Computed values

* CsLiZnF6 (P312), +1.5% shear strain between [11-20] and [1-100]: PBEsol D(E) averaged from about 0.2 eV below to about 0.2 eV above E_F 1.166 states/eV per atom, E_strain 0.070 meV atom⁻¹, σ_shear 0.102 GPa
* MgIn2Te4 (P-42m): LMBJ hole effective mass m_h* harmonically averaged over directions 0.449 m₀
* AlPSnS (No. 156): LDA B_0 34 GPa
* NbW2RuN4 (P3m1): HSE12s theoretical bandgap 0.0 eV
* NbWAu8 (No. 65): PBEsol lowest q = 0 optical phonon frequency ν_opt (minus sign if imaginary) 47.90 cm⁻¹
* InSb2O4Br (P4/mmm): PBEsol (remark: without LO-TO splitting) highest-frequency Γ mode without LO–TO splitting 546 cm⁻¹
* Ca3GaO (Pm-3m), +1.6% biaxial strain in the (001) plane: r2SCAN D(E) averaged from about 0.2 eV below to about 0.2 eV above E_F 0.636 states/eV per atom
* SrMgPd2 (No. 166): HISS theoretical bandgap 0.0 eV
* LiYTe2 (No. 166): PET-MAD-S 1.6 (machine-learned potential) volume per atom 29 A^3/atom
* Ca4Au4AsP3 (No. 44): PET-OMat-S (machine-learned potential) lowest q = 0 optical phonon frequency ν_opt (minus sign if imaginary) 35.38 cm⁻¹
* HfPbGe2O8 (Pmmm): r2SCAN lowest q = 0 optical phonon frequency ν_opt (minus sign if imaginary) 73.12 cm⁻¹
* Pb4HgTeSe4 (No. 87): TM (remark: doubtful: it includes the strain energy of another functional's geometry) E_form -0.4 eV per atom
* PtNi4 (I4/m), -3% uniaxial strain along [110]: N12 magnetic moment 0.5 μB/atom
* Y2Ga2AlSb5 (No. 160): vdW-DF (remark: doubtful: it includes the strain energy of another functional's geometry) E_form -0.3 eV per atom
* InGaScP3 (No. 186): PET-MAD-S 1.6 (machine-learned potential) second-order elastic constant C44 7.59 GPa, ν_H 0.380, longitudinal sound velocity v_l (polycrystalline) 5.041 km/s, polycrystalline shear wave velocity 2.221 km/s, Debye temperature Θ_D from the average sound velocity 258.5 K
* Mo4W5 (No. 164), +4.5% shear strain between [1-100] and [0001]: AM05 (remark: doubtful) E_strain 15.75 meV atom⁻¹